DFT results

* Cu3ZnSi (space group R-3m): r2SCAN meta-GGA nearest-neighbour bond length d(Cu–Si) 2.37 angstrom, nearest-neighbour bond length d(Cu–Zn) 2.54 angstrom
* TiTaO₄ (space group P2₁/c): r2SCAN+U conduction-band effective mass 0.81 m₀
* LaIn₄ (space group Imma): r2SCAN meta-GGA reflectivity (450 nm) 65 %, reflectivity (550 nm) 70 %, reflectivity (633 nm) 72 %, reflectivity (650 nm) 72 %
* kappa-phase Zr₉Mo₄B: r2SCAN meta-GGA unscreened Drude plasma frequency ħω_p 1.91 eV, minimum Drude plasma frequency over polarization directions 1.68 eV, lowest volume plasmon energy Ep 10.10 eV, fraction of incident sunlight absorbed by an opaque specimen 38 %, light transmittance τv of a 10 nm layer 15 %, width of the hyperbolic frequency range 0.00 eV
* Ti₄CoRh₃ (space group P4/mmm): r2SCAN+SOC spin magnetization μ₀M 0.06 T
* TiPd₆Zn₅ (space group P2/m): r2SCAN meta-GGA 44 component of the elastic stiffness tensor in Voigt notation 62.7 GPa, 55 component of the elastic stiffness tensor in Voigt notation 42.6 GPa, 66 component of the elastic stiffness tensor in Voigt notation 68.5 GPa, 15 component of the elastic stiffness tensor in Voigt notation -22.9 GPa, 25 component of the elastic stiffness tensor in Voigt notation 27.5 GPa, 35 component of the elastic stiffness tensor in Voigt notation -9.1 GPa
* Ni₂Ge₃ (space group Pnma): r2SCAN meta-GGA V/N 14.6 Å^3/atom
* CH₂ClF (space group P2₁): r2SCAN+rVV10 nearest-neighbour bond length d(C–H) 1.09 angstrom, nearest-neighbour bond length d(C–F) 1.37 angstrom, nearest-neighbour bond length d(C–Cl) 1.78 angstrom